Computed values

- BaCaMg2 intermetallic (P4/mmm): r2SCAN meta-GGA magnetization M 0.00 μB/atom
- neptunium iridium germanide Np3Ir4Ge4 (Immm): r2SCAN meta-GGA magnetization M 0.29 μB/atom
- (SBr2)(POBr2Cl) (P21/m): r2SCAN+D4 magnetization M 0.00 μB/atom
- thallium nickel sulfide TlNi2S2 (I4/mmm): r2SCAN meta-GGA magnetization M 0.00 μB/atom
- Re2CoIr7 intermetallic (P4/nmm): r2SCAN meta-GGA magnetization M 0.00 μB/atom
- Au2O(SO4) (Cmme): r2SCAN+rVV10 magnetization M 0.00 μB/atom
- K2AuPSe4 (P21/m): r2SCAN+rVV10 magnetization M 0.00 μB/atom
- cesium hafnium fluoride Cs2HfF6 (Cmcm): r2SCAN meta-GGA magnetization M 0.00 μB/atom
- chromium tungsten fluoride CrWF6 (R-3): r2SCAN+U magnetization M 0.00 μB/atom
- MnSi2O5 (C2/c): HSE06 hybrid DFT magnetization M 0.00 μB/atom
- cesium indium bismuth antimonide CsInBiSb (Cmme): r2SCAN+rVV10 magnetization M 0.00 μB/atom
- CdSO4 (Cmcm): r2SCAN meta-GGA magnetization M 0.00 μB/atom
- sodium copper vanadium selenide NaCu2VSe4 (P1): r2SCAN+rVV10 magnetization M 0.00 μB/atom
- silver magnesium aluminum fluoride AgMgAlF6 (P42/mmc): r2SCAN meta-GGA magnetization M 0.00 μB/atom
- AgZnSi3P5 (P1): HSEsol magnetization M 0.00 μB/atom
- barium palladium phosphide BaPdP2 (Cmcm): r2SCAN meta-GGA magnetization M 0.00 μB/atom
- Ag3Hg(PO4)2 (C2/m): r2SCAN meta-GGA (remark: the magnetic order is undecided) magnetization M 0.07 μB/atom
- Ho3Ni3Ga intermetallic (Cmcm): r2SCAN meta-GGA (remark: 4f moments left out) magnetization M 0.00 μB/atom
- titanium molybdenum carbide TiMo2C3 (P63/mmc): r2SCAN meta-GGA magnetization M 0.00 μB/atom
- Zn2GeSe4 (I-42m): r2SCAN+rVV10 magnetization M 0.00 μB/atom
- CaY2As2Br2 (R-3m): DFT (PBE) magnetization M 0.00 μB/atom
- iron vanadium molybdenum oxide Fe3V3Mo2O18 (P3): r2SCAN+U magnetization M 0.00 μB/atom
- manganese nickel arsenide Mn2Ni3As3 (P63/mcm): r2SCAN meta-GGA magnetization M 1.00 μB/atom
- SrPtSn3 intermetallic (I4mm): DFT (PBE) magnetization M 0.00 μB/atom
- chromium titanium oxide CrTiO3 (P-1): r2SCAN+rVV10 magnetization M 0.00 μB/atom
- Ca2ZrN2 (P-3m1): r2SCAN+rVV10 magnetization M 0.00 μB/atom
- rubidium oxide Rb2O (Pnma): r2SCAN+rVV10 magnetization M 0.00 μB/atom
- manganese oxide MnO (Pbca): r2SCAN meta-GGA magnetization M 0.00 μB/atom
- LaPd6Al intermetallic (I4/mmm): r2SCAN meta-GGA magnetization M 0.00 μB/atom
- MgSO4 (F-43m): DFT (PBE) magnetization M 0.00 μB/atom
- Fe2VO4F2 (P42/mnm): r2SCAN+U magnetization M 0.00 μB/atom
- Ni7V2O11 (Cm): r2SCAN+U (remark: the magnetic order is undecided) magnetization M 0.20 μB/atom